Computed values

Q: What does LDA give for a 2D sheet of orthorhombic MoWTe4 in Pmmn (2 layers)?
A: The EA is 4.03 eV.

Q: What does PBEsol give for tetragonal NiO2 in I4/m?
A: The V/N is 10.4 Å3/atom.

Q: What does r2SCAN give for orthorhombic Cu2SrO3 (100) in Cmmm (5.9 Å film) (remark: doubtful)?
A: The E_vac − EF is 4.02 eV.

Task: estimate the SCAN result for diamond cubic Si (001) in Fd-3m (12.3 Å film, hydrogen-capped) (remark: doubtful: it includes the strain energy of another functional's geometry).
Answer: E_surf with the bulk solid and H2 molecules as reference states 0.440 J/m2

Task: estimate the PET-OMat-S (machine-learned potential) result for tetragonal Hf4N3 in I4/mmm.
Answer: formation energy from the elements -1.59 eV atom⁻¹

Task: estimate the rigid-ion Morse (force field) result for monoclinic GeSiO4 in P2_1/c.
Answer: bulk modulus 291 GPa

Task: estimate the MACE-MPA-0 (machine-learned potential) result for monoclinic Ir6Ru (100) in C2/m (12.7 Å film).
Answer: surface energy per unit area 3.07 J/m2

Task: estimate the PBE result for a Ge dopant on an Al site (Ge_Al) (site 1 of 2) in rhombohedral Al4C3 (1 in 16) (remark: doubtful: it includes the strain energy of another functional's geometry).
Answer: energy of substitution 2.74 eV

In the lab, FeCo (Pm-3m) shows an ordered moment of 2.9 μB (for Fe).
Task: estimate the PBE result for B2 FeCo.
Answer: largest on-site spin moment 2.763 Bohr magnetons

Q: What does PBEsol give for monoclinic Al2Ga3As5 (010) in Cm (6.0 Å film)?
A: The IP is 5.18 eV.

Q: What does rev-vdW-DF2 give for a 2D sheet of orthorhombic SnNiO2Cl2 in Pmm2 (1 layer)?
A: The mean nearest-neighbour distance is 2.184 Å, the height difference Δz between the highest and lowest atoms is 5.266 Å, the lattice parameter a is 3.394 Å and the unit-cell parameter b is 4.019 Å.

Task: estimate the PBEsol result for Al substituting for Pb in Pb2GeSi5 in Cmm2 (25% Al).
Answer: DOS near EF (about ±0.4 eV) 0.199 states/eV per atom

Q: What does PBE give for tetragonal MnWAs in P4/nmm?
A: The DOS near EF (about ±0.2 eV) is 0.986 states/eV per atom, the VRH shear modulus G is 37.54 GPa, the isotropic Young's modulus in the Voigt–Reuss–Hill (VRH) scheme is 106.2 GPa, the stiffness matrix element C11 is 210.7 GPa, the stiffness matrix element C12 is 199.2 GPa and the stiffness matrix element C13 is 171.7 GPa.

Task: estimate the r2SCAN result for a (110) slab of CdHf (about 9 Å thick ({100} on the underlying cubic axes), with Li for the outermost Cd).
Answer: DOS near EF (about ±0.2 eV) 0.943 states/eV per atom

Q: What does r2SCAN give for an Au dopant on an Ag site (Au_Ag) in B2 AgSc in Pm-3m (1 in 16)?
A: The energy of substitution is -1.28 eV.

Task: estimate the PBE result for a S dopant on an O site (S_O) in wurtzite ZnO (1 in 18).
Answer: lattice parameter a 3.307 Å, unit-cell edge length c 5.349 Å, average distance from the dopant site to its 4 nearest neighbors 2.262 Å and change in average atomic volume 2.776 %